* NH2/H-terminated Si(100)-(2×1) (one of each per dimer, all NH2 on the same side of the dimer row), loss peak (mostly the antisymmetric N-H stretch of NH2 bonded to Si) in the infrared difference spectrum (after less before, reacting groups only, field normal to the surface, 20 cm-1 line width) of the step N-H* + HfCl4 → N-HfCl3* + HCl, 1.2 nm² cell: r2SCAN+rVV10 (remark: the product may have lower forms) harmonic vibrational frequency 3565 cm-1
* OH-terminated α-cristobalite SiO2(101) with 4.9 single Si-OH groups per nm², band of the symmetric Ru-C stretch of CH bonded to two C and Ru (one mode per cell) at the reacting site after the step O-H* + Ru(EtCp)(dmpd) → O-Ru(EtCp)* + Hdmpd (dmpd = 2,4-dimethylpentadienyl), 1.6 nm² cell: r2SCAN+rVV10 (remark: such values missed their lab check in r2SCAN+rVV10; the product may have lower forms; less sure, as it couples to atoms that were held) harmonic vibrational frequency 447 cm-1, harmonic vibrational frequency upon H-to-D isotopic substitution 415 cm-1